Calculations on tetragonal BeHg2Zn2Se5 (space group I-4m2) with MACE-MPA-0 (machine-learned potential) yield a Hill-averaged shear modulus GH of 21.98 GPa, a VRH-averaged elastic modulus E of 58.23 GPa, an elastic modulus C11 of 90.34 GPa, an elastic modulus C12 of 24.46 GPa, an elastic modulus C13 of 46.99 GPa and an elastic modulus C33 of 82.88 GPa. With DFT-r2SCAN, we obtain for orthorhombic MgPb2Sn2Te5 (space group Imm2) a conduction-band effective mass of 0.22 m_0. Calculations on rhombohedral In4NP2As (space group R3m) with DFT-r2SCAN yield a formation energy per atom of -0.15 eV atom⁻¹. With PET-OMAD-S+D3(BJ) (machine-learned potential), we obtain for Ga2Te3 (space group C2/m) a maximum zone-centre phonon frequency ω_max of the modelled cell of 246.5 cm⁻¹. Calculations on tetragonal Pt2CoAl3 (space group P4/mmm) with PET-OMat-S (machine-learned potential) yield an elastic modulus C44 of 77.39 GPa, a Hill-averaged Poisson ratio of 0.379, a longitudinal wave velocity of the polycrystalline aggregate of 4.755 km s⁻¹, a vt (polycrystal) of 2.100 km s⁻¹ and a Debye temperature ΘD from the average sound velocity of 295.2 K. Calculations on monoclinic Pb6S5 (space group C2/m) ((001)-plane biaxial strain: -1%) with revTPSS yield a density of states within about 0.4 eV of the Fermi energy of 0.191 states/eV per atom. With DFT-PBEsol, we obtain for Hf3Mg2 (space group R-3m) an elastic modulus C33 of 170.2 GPa, an elastic modulus C44 of 40.85 GPa, a Hill-averaged Poisson ratio of 0.349, a longitudinal wave velocity of the polycrystalline aggregate of 3.625 km s⁻¹, a vt (polycrystal) of 1.745 km s⁻¹ and a Debye temperature ΘD from the average sound velocity of 212.0 K. Calculations on trigonal BaRhO6I (space group P312) with MACE-MPA-0+D3(BJ) (machine-learned potential) yield a volume per atom of 15.6 Å³/atom. Calculations on tetragonal HfTi3Sn8 (space group P422) with DFT-PBEsol (remark: doubtful: the cell and its end members may not have kept one structure) yield a ΔE_mix vs. I4/mcm HfSn2 and I4/mcm TiSn2 of 2.636 meV atom⁻¹. As measured, unstrained MgO (Fm-3m) has a band gap of 7.67 eV (ground-state structure, not zinc-blende). Calculations on MgO (space group Fm-3m) (+4.5% shear strain between [001] and [110]) with DFT-PBEsol yield a theoretical band-gap energy of 4.43 eV. With DFT-r2SCAN, we obtain for cubic Rb3TeF (space group Pm-3m) ((001)-plane biaxial strain: +1%) a volume per atom of 34.2 Å³/atom. With PET-OMAD-S (machine-learned potential), we obtain for orthorhombic CdAs2 (space group Pna2_1) a bulk modulus K of 47 GPa. Calculations on tetragonal SrTa2Si2C (space group P4/mmm) with rVV10 yield a formation energy per atom of -0.39 eV atom⁻¹. With DFT-PBEsol, we obtain for MoSi2-type Au2Al ((001)-plane biaxial strain: +0.5%) a wavenumber of the lowest-lying optical phonon at the Brillouin zone centre (negative if imaginary) of 92.69 cm⁻¹. Calculations on monoclinic wolframite ScNbO4 with BLYP yield a volume per atom of 12.2 Å³/atom. With DFT-r2SCAN, we obtain for orthorhombic Cr2FeCo3Ga2C2 (space group Fmmm) a density ρ of 7.620 g/cm³, a ⟨dNN⟩ of 2.046 angstrom, a length of lattice vector a of 7.552 angstrom, a b-axis length of 7.556 angstrom, a c of 7.639 angstrom and a mean Co–neighbor distance (2 nearest neighbors) of 1.883 angstrom. With DFT-PBEsol, we obtain for cubic HfPdCuIn (space group F-43m) an elastic modulus C44 of 79.20 GPa and a Hill-averaged Poisson ratio of 0.371. With MACE-MPA-0 (machine-learned potential), we obtain for orthorhombic La3Y3In3Mg2Al (space group Imm2) a volume per atom of 28.4 Å³/atom. With DFT-HSE06, we obtain for triclinic Mg4Cd2TeSe5 (space group P1) a theoretical band-gap energy of 2.66 eV. Calculations on cubic Li3Te (space group Pm-3m) with HISS+SOC yield a density of states within about 0.2 eV of the Fermi energy of 0.139 states/eV per atom. With DFT-r2SCAN, we obtain for orthorhombic In3Al2P4Sb (space group Imm2) (remark: without LO-TO splitting) a top zone-centre optical mode of 411 cm⁻¹. Calculations on tetragonal Mg2PbSiSb4 (space group I-4) ((001)-plane biaxial strain: -1.6%) with PET-MAD-S 1.6+D3(BJ) (machine-learned potential) yield a wavenumber of the lowest-lying optical phonon at the Brillouin zone centre (negative if imaginary) of 41.46 cm⁻¹. With WC, we obtain for tetragonal ScAl2N3 (space group I-4m2) a formation energy per atom of -1.67 eV atom⁻¹. With DFT-HSE06, we obtain for orthorhombic PtPdAg4 (space group Pmmm) a density of states within about 0.2 eV of the Fermi energy of 0.215 states/eV per atom, a Hill-averaged shear modulus GH of 39.11 GPa, a VRH-averaged elastic modulus E of 106.0 GPa, a Hill-averaged Poisson ratio of 0.356, a longitudinal wave velocity of the polycrystalline aggregate of 3.784 km s⁻¹ and a vt (polycrystal) of 1.791 km s⁻¹. With DFT-PBEsol, we obtain for orthorhombic Cs2KRbAu4Se4 (space group Imm2) a theoretical band-gap energy of 1.59 eV. Calculations on Ba2RhNbO6 (space group Fm-3m) with DFT-r2SCAN yield a formation energy per atom of -2.68 eV atom⁻¹. With WC, we obtain for orthorhombic Al2PSb (space group Pmc2_1) (at 6 gigapascals) a theoretical lowest direct bandgap of 0.752 eV. With DFT-PBEsol, we obtain for tetragonal ScCuTe2 (space group P-42_1m) a formation energy per atom of -0.74 eV atom⁻¹. Calculations on CdPbSTe (space group Pmm2) with DFT-r2SCAN yield a formation energy per atom of -0.52 eV atom⁻¹. With WC, we obtain for tetragonal Hf3ZrRh2 (space group P4/mmm) a theoretical band-gap energy of 0.00 eV. With DFT-r2SCAN, we obtain for Na2CuRhCl6 (space group R3) a conduction-band effective mass of 1.95 m_0. Calculations on Cs2K2Mg4SbAs3 (space group I4mm) (+0.75% biaxial strain in the (001) plane) with DFT-HSE06 yield a length of lattice vector a of 6.656 angstrom, a c of 16.95 angstrom, a density ρ of 3.483 g/cm³, a ⟨dNN⟩ of 3.034 angstrom, a shortest bond length from Sb to its first coordination sphere of 2.896 angstrom and a largest Sb–ligand distance in the first coordination shell of 2.896 angstrom.